With DLPNO-CCSD(T)/CBS//B3LYP-D4 plus ωB97M-V/SMD solvation, we obtain for the oxidation of SiH2(SiH3)-SiH3 (a cluster analogue of silicon) at its Si-Si linkage by H2O2 plus NH3 in aqueous media (3 further explicit waters, etchant at 1 mol/L, its parts already together, an alternative to the lowest path found, one-step oxidation) (remark: this method missed its lab check) a Gibbs free energy barrier at 25 °C (largest rise from the reactants or any preceding minimum) of 83.2 kJ mol⁻¹. With binary-encounter-Bethe (BEB) theory on Hartree-Fock orbitals with an ωB97M-V threshold, we obtain for gaseous MoO(NMe2)2 (name: bis(dimethylamido)oxomolybdenum) (remark: not checked against measurements; Hartree-Fock's electronic state may differ from DFT's) a total EI cross section (50 eV) of 20.1 Å², a total EI cross section (70 eV) of 21.5 Å², a total EI cross section (100 eV) of 21.1 Å², a total EI cross section (200 eV) of 17.1 Å², a total EI cross section (500 eV) of 10.2 Å² and a total EI cross section (1000 eV) of 6.20 Å². With B2GP-PLYP-D3(BJ)//ωB97X-D3(BJ), we obtain for the gas-phase ion-pair formation e⁻ + GaMe2(dmp) → GaMe(dmp)⁺ + CH3⁻ + e⁻ (dmp: 3-dimethylaminopropyl) (remark: not checked against measurements) a thermodynamic energy threshold E_thr at 0 K of 7.98 eV. Calculations on CH3OH dissociation into CH3 and OH on the Si-terminated (011) surface of IrSi (lattice axes b < a < c) with RPBE//rev-vdW-DF2 (remark: not checked against measurements) yield a surface reaction energy ΔE, each adsorbate in its own cell of -1.80 eV. With HSE06-D3(BJ)//r2SCAN+rVV10, we obtain for the reaction SiH2Cl2(g) → SiHCl2* + H* (dissociative adsorption; SiHCl2 goes to the Si adatom and H to the Si rest atom) at an adatom and the nearest rest atom (bare Si and bare Si) on 2×2 adatom structure of clean Si(111) (lateral cell area of 1.54 nm²) (remark: not checked against measurements) a ΔE_ads before reaction (negative if bound) of -0.53 eV and a reaction energy ΔE, separated reactants → product of -2.13 eV. With ωB97X-D3(BJ), we obtain for gaseous As(tBu) (name: (tert-butyl)arsenic) a distance from central As to ligand C of 1.981 Å. Calculations on an ordered monolayer of the aminosilane C16H34F3NSi (O-H* + R-SiMe2(NMe2) → O-SiMe2R* + HNMe2, R = 12,12,12-trifluorododecyl) on α-quartz SiO2(0001) surface with a geminal silanol density of 9.7 nm⁻² (molecular coverage 3.25 nm⁻², 2 per periodic cell) with rev-vdW-DF2 (remark: this kind of calculation missed its lab check) yield a monolayer thickness d between the uppermost atoms of the uncoated substrate and of the molecules, neglecting H of 13.1 Å. Calculations on adsorbed TiCl4 on a bare monoclinic WO3 (001) surface (molecularly adsorbed at 0.92 per nm²) with ωB97M-V//r2SCAN+rVV10 (remark: not checked against measurements) yield an adsorption energy (negative if bound) of -1.06 eV. Calculations on an inhibitor layer of 1,3-dimethylimidazol-2-ylidene (bound by IMe + H* → C5H9N2*) on amorphous HfO2 with 6.7 OH per 100 Å² of surface (slab cell with a surface area of 1.19 nm²) with HSE06-D3(BJ)//r2SCAN+rVV10 (remark: r2SCAN+rVV10 missed its lab check on layers' densities and losses; one more molecule would fit; one patch of a glass that a learned potential made) yield a differential reaction energy per molecule between coverages of 0 and 0.8 nm⁻² of -1.92 eV and a differential reaction energy per molecule between coverages of 0.8 and 1.7 nm⁻² of -1.11 eV. With rev-vdW-DF2, we obtain for Ge_Al in Al3Ti(110) (Al termination, depth 5.4 Å) a Ge height above the topmost atoms of the clean surface of -5.36 Å, a deviation of the germanium atom from the regular lattice position of 0.01 Å, a Ge–Al NN distance of 2.71 Å, a Ge–Ti NN distance of 2.82 Å, a Bader effective charge of Ge of -1.45 e and a maximum host-atom displacement of 0.06 Å. With optB88-vdW//rev-vdW-DF2, we obtain for adsorbed Si2Cl6 on Si-terminated Mo3Si(110) (remark: the same calculation in rev-vdW-DF2 missed its lab check on binding energies) a G_ads (harmonic), 10 Pa, 200 °C of 0.59 eV, a G_ads (harmonic), 10 Pa, 300 °C of 0.86 eV and a G_ads (harmonic), 10 Pa, 400 °C of 1.12 eV. Calculations on BN (F-43m) with HSE06 (partly with r2SCAN force constants) + 3- and 4-phonon and isotope scattering (remark: not checked against measurements) yield an average scattering rate τ⁻¹ of 3 THz phonons at 300 K of 5.3 ns⁻¹, an average scattering rate τ⁻¹ of 4 THz phonons at 300 K of 7.9 ns⁻¹, an average scattering rate τ⁻¹ of 6 THz phonons at 300 K of 16 ns⁻¹, an average scattering rate τ⁻¹ of 8 THz phonons at 300 K of 23 ns⁻¹, an average scattering rate τ⁻¹ of 12 THz phonons at 300 K of 36 ns⁻¹ and an average scattering rate τ⁻¹ of 16 THz phonons at 300 K of 65 ns⁻¹. With ωB97M-V without VV10//ωB97X-D3(BJ), we obtain for gaseous Cr(OH)2 (name: dihydroxochromium) a molecular dipole moment of 0.60 D. Calculations on the gas-phase reaction BiMe2Ph → BiMe2 + Ph with a collision-limit estimate on PBE0-D3(BJ) (remark: not checked against measurements) yield an upper limit of log10 k∞ (k∞ in s⁻¹) at 200 °C of -8.4, an upper limit of log10 k∞ (k∞ in s⁻¹) at 300 °C of -3.7 and an upper limit of log10 k∞ (k∞ in s⁻¹) at 400 °C of -0.3. With one-shot HSE06 on r2SCAN+rVV10 orbitals and geometries, we obtain for a Pca2_1 Hf0.5Zr0.5O2 (001) slab in vacuum (6 cation layers) (polar axis c, Hf and Zr in alternate planes, with 2 × (F⁻ added on the positive face and O replaced by F on the negative face) per 26 Å² cell, faces named by its polarization as cut) (remark: not checked against measurements; the film left that phase as it relaxed, and what it became depends on the search; the k-mesh can miss a band edge) an ionization potential (IP) on the positive-polarization side of 8.40 eV, an ionisation energy at the polarisation's negative face of 8.39 eV, an electron affinity (EA) on the face with positive polarisation charge of 2.88 eV, an EA of the negatively polarized surface of 2.87 eV and a computed E_gap (counting any surface states) of 5.52 eV. With LAK ΔSCF on r2SCAN geometries, we obtain for an O atom (neighbours Ga at 1.79 Å (which has 4 O), Ga at 1.79 Å (4 O); 2.96 Å from the defect) at an O vacancy holding one H (charge +1; as H on metal; the missing O was bonded to 1 Ga and 2 Zn; nearest metals Zn at 1.9 Å, Zn at 2.1 Å, Ga at 2.1 Å, Zn at 2.8 Å and In at 3.3 Å) in InGaZnO4 in the amorphous phase (remark: not checked against measurements; a learned potential made the glass; includes a lasting rearrangement of the glass; without the cell's charged background, about 0.2 eV higher per unit of positive charge) an oxygen 1s core-level binding energy minus its mean value in the film without defects of -0.29 eV. With RPBE, we obtain for fluorite-type ScH2 (Fm-3m) a lattice parameter along the a axis of 4.818 Å. In the lab, ScH2 (Fm-3m) shows a = 4.783 Å (fluorite type). Calculations on the reaction MoOF3* + H2 → MoHF3(OH)* on amorphous TiO2 with 4.1 OH per nm², carrying the product of O-H* + MoOF4 → O-MoOF3* + HF (1.46 nm² cell, gas at 10 Pa) with transition-state theory on r2SCAN+rVV10 (remark: not checked against measurements; one patch of a glass that a learned potential made; the reference surface relaxed to a lower form; with estimated vibrations) yield a log10 of the prefactor of the reaction from the adsorbed state in s⁻¹ at 250 °C of 11.2 and a log10 k_fwd (k_fwd in s⁻¹, adsorbed reactant) at 250 °C of -5.3. With ωB97M-V//ωB97X-D3(BJ), we obtain for the gas-phase dissociation W(CO)4(CNMe) → W(CO)4 + CNMe (CNMe: methyl isocyanide) (remark: not checked against measurements) an energy required to break the bond at T = 0 K of 2.06 eV. With HSE06 + Boltzmann transport with a constant mean free path, we obtain for IrV2B2 (Pnnm) (r2SCAN cell and atomic positions, with b > a > c) (remark: the same calculation in r2SCAN missed its lab check; so anisotropic that a polycrystal's value can lie far from the mean) a 1/(e·abs(mean RH)) at 295 K of 7.49 ×10²² cm⁻³ and a Hall mobility μH at 295 K per nanometer of mean free path of 0.592 cm2/V·s. Calculations on diamond-cubic Si (Fd-3m) with 3.12% of its atoms replaced by Al (1.5×10²¹ cm⁻³) (without spin-orbit coupling, periodic arrangement of neutral dopant atoms, undoped bulk r2SCAN cell dimensions) with LAK on r2SCAN geometries (remark: the same calculation in HSE06 missed its lab check) yield a computed hole-induced band gap change in the pristine host (jellium model, equal carrier density) of 0.032 eV, a Drude effective mass of the pure host with as many valence-band holes on a homogeneous negative background of 0.411 m0 and an unscreened plasma energy of the pristine host with as many holes and a uniform compensating background charge of 2.28 eV. Calculations on the decomposition of the SiO adsorbate to O and Si adatoms on mixed Al/Ni-terminated NiAl(110) with rev-vdW-DF2 (remark: not checked against measurements) yield a surface reaction energy ΔE, each adsorbate in its own cell of 0.16 eV. With ωB97M-V without VV10//ωB97X-D3(BJ), we obtain for gaseous SnCl2(OH2) (name: aquadichlorotin) a molecular dipole moment of 2.73 D. Calculations on HCl on AlN(10-10) with full OH coverage of the top Al atoms and full H coverage of the top N atoms (one per atom) (coverage 1.08 per nm², reacted: split into Cl (unbound) and H (on O), 1 Cl-H bond opened) with r2SCAN+rVV10 in VASP (remark: not checked against measurements; the surface is metastable, as it has a lower form) yield a ΔE_ads, reactive, from the gas phase (exothermic < 0) of -0.82 eV. With harmonic transition-state theory on RPBE//rev-vdW-DF2, we obtain for C–N bond scission in CN* to give C* and N* on Mo(110) at a precoverage of 10.7 O/nm² (lateral cell area: 1.12 nm²) (remark: the layer rearranges into a higher form than its reference, and a lower one may exist; the layer has a lower arrangement that the search missed; the barrier may be far too high, as the path may not begin at the reactant's lowest pose; the surface itself rearranges) a base-10 logarithm of the per-site reverse rate constant in s⁻¹ at 300 °C and unit coverages of -8.0. With GGA-PBEsol, we obtain for rutile TiO2 with 1 Al for Ti and 1 interstitial H in 8 formula units (lowest arrangement found, (001) film at 0% biaxial strain, space group P1) (remark: not checked against measurements) a lowest optical phonon frequency ω(Γ) for the 25-atom cell with no LO-TO correction of 68 cm-1 and a highest zone-centre optical phonon frequency in the 25-atom cell without LO-TO splitting of 3246 cm-1. With transition-state theory on r2SCAN+rVV10, we obtain for a single Ru adatom on the Cu_0.75Pb_0.25 top layer of Cu(111) (remark: not checked against measurements; the adatom is metastable, as it's lower once it enters or rearranges the surface; functionals disagree on its spin; the added element's arrangement is assumed) a Γ_hop per path in the easiest direction at 25 °C of 0.91 s⁻¹, a Γ_hop per path in the easiest direction at 100 °C of 290 s⁻¹, a Γ_hop per path in the easiest direction at 250 °C of 210000 s⁻¹ and a Γ_hop per path in the easiest direction at 400 °C of 8.1e+06 s⁻¹. Calculations on an Y_Si center in 4H-SiC (4H polytype, charge 0, spin 1/2, on the quasi-cubic site of Si, about Cs symmetry, nucleus: Si with 4 C at 1.87 to 1.89 Å, 4.46 Å from the atom with the most spin, mean of 2 alike) with r2SCAN on HSE06 geometries yield an integrated spin magnetization in the atom's Voronoi volume of 0.011 electrons. Calculations on the Al vacancy on Al/Cu-terminated θ-CuAl2(101) (surface atoms displaced to the lowest-energy structure found in the as-cut cell) with r2SCAN meta-GGA (remark: not checked against measurements; its lowest form is Al vacancy plus Al on Cu's site plus Cu on Al's site; this form of the face wouldn't be stable in equilibrium; the path runs obliquely to this direction) yield a jump attempt frequency across [-1-11] in Vineyard's harmonic transition state theory of 51 THz and a magnitude of the imaginary mode frequency at the saddle point for the hop across [-1-11] of 2.8 THz. With GGA-PBEsol, we obtain for anti-site disordering in AlRu (Pm-3m) (degree of long-range order η = 0.91, 1 for perfect order, 0 for a random alloy) a minimum Al–Al nearest-neighbor distance of 2.60 Å, a smallest separation between any aluminum atom and its nearest ruthenium neighbour of 2.45 Å and a minimum Ru–Ru nearest-neighbor distance of 2.51 Å. With r2SCAN+rVV10, we obtain for the reaction Ta-O + HF → Ta-F + H-O of one molecule with one Ta-O bond in Ta2O5 glass (averaged over 2 representative bonds) (remark: barely checked against measurements; a learned potential made the glass; probably about 0.2 eV too low, to judge by coupled cluster on molecules; the search is unsure in glasses with a metal; many such bonds gave no path; the molecule may have easier ways to react; at some sites the attacked bond doesn't fully break; at some sites a higher saddle may lie on the way) a relative TS energy ΔETS (w.r.t. the gas-phase reactant and guest-free glass) of 1.30 eV. With CCSD(T)//ωB97X-D3(BJ), we obtain for the gas-phase reaction e + SnCl2(NH3) → SnCl(NH3) + Cl⁺ + 2e (remark: not checked against measurements) a thermodynamic energy threshold E_thr at 0 K of 17.05 eV.